At the DFT (r2SCAN) level, an In atom occupying a Si lattice site in B20 NiSi (1 out of 16) (remark: doubtful: the average over energy may be far from the value at the Fermi level itself, and can even change the other way) shows a near-Fermi-level density of states (DOS, window half-width ≈ 0.4 eV) of 0.318 states/eV per atom. According to r²SCAN+SOC, neutral interstitial B in WTaSi4 in C2/m (36-atom simulation cell) has a near-Fermi-level density of states (DOS, window half-width ≈ 0.4 eV) of 0.195 states/eV per atom. At the hybrid DFT (HSE06) level, InAu5Ca4 in P4/mmm shows a near-Fermi-level density of states (DOS, window half-width ≈ 0.4 eV) of 0.470 states/eV per atom. At the DFT-PBEsol level, the neutral Pd vacancy in CsCl-type PdCa (32-atom simulation cell) shows a near-Fermi-level density of states (DOS, window half-width ≈ 0.4 eV) of 0.381 states/eV per atom. At the DFT-PBEsol level, Sn4Cu3AgNi8 in P4/mmm shows a near-Fermi-level density of states (DOS, window half-width ≈ 0.4 eV) of 0.558 states/eV per atom. At the SOGGA level, a P atom occupying an O lattice site in Zr6NO in P-31c (1 out of 4) shows a near-Fermi-level density of states (DOS, window half-width ≈ 0.4 eV) of 0.718 states/eV per atom. According to DFT (r2SCAN), an Ag atom occupying a Pt lattice site in MnP-type PtSi (1 out of 16) has a near-Fermi-level density of states (DOS, window half-width ≈ 0.4 eV) of 0.248 states/eV per atom. At the DFT-PBEsol level, a neutral Al vacancy in Sc4AgZn2Al in R-3m (32-atom cell) shows a near-Fermi-level density of states (DOS, window half-width ≈ 0.4 eV) of 0.908 states/eV per atom. At the HSE03 level, AlTa4Si in P4/mcc shows a near-Fermi-level density of states (DOS, window half-width ≈ 0.4 eV) of 0.482 states/eV per atom. According to optB88-vdW, ordered PtS0.2Se1.8 in P3m1 (remark: doubtful) has a near-Fermi-level density of states (DOS, window half-width ≈ 0.4 eV) of 0.242 states/eV per atom. According to DFT (r2SCAN), neutral Ge on the Pd site in Ni2PdWGe2 in P4mm (24-atom simulation cell) has a near-Fermi-level density of states (DOS, window half-width ≈ 0.4 eV) of 0.574 states/eV per atom. At the rev-vdW-DF2 level, HfMo3Se2Te6 in P3m1 shows a near-Fermi-level density of states (DOS, window half-width ≈ 0.4 eV) of 0.260 states/eV per atom. According to HSE03, perovskite CuRbF3 in I4/mcm has a near-Fermi-level density of states (DOS, window half-width ≈ 0.4 eV) of 0.176 states/eV per atom, a Hill-averaged shear modulus GH of 22.79 GPa, a Young's modulus (Voigt–Reuss–Hill average) of 56.24 GPa, an elastic stiffness constant C11 of 51.68 GPa, an elastic stiffness constant C12 of 10.84 GPa and an elastic stiffness constant C13 of 24.37 GPa. According to rev-vdW-DF2, Sn2Ti2ZrSe10 in C2/m has a near-Fermi-level density of states (DOS, window half-width ≈ 0.4 eV) of 0.289 states/eV per atom. At the r²SCAN+rVV10 level, a Fe atom occupying a Si lattice site in TaSi2 in P3112 (1 out of 18) shows a near-Fermi-level density of states (DOS, window half-width ≈ 0.4 eV) of 0.291 states/eV per atom, a DOS spin polarization near EF of -9.24 %, a cell spin magnetic moment of 3.147 Bohr magnetons and a largest on-site spin moment of 2.894 Bohr magnetons. At the HSE12 level, neutral Mn on the Zn site in Zn4MnZr in F-43m (24-atom simulation cell) shows a near-Fermi-level density of states (DOS, window half-width ≈ 0.4 eV) of 0.349 states/eV per atom, a DOS spin polarization near EF of -58.52 %, a cell spin magnetic moment of 9.371 Bohr magnetons and a largest on-site spin moment of 4.153 Bohr magnetons.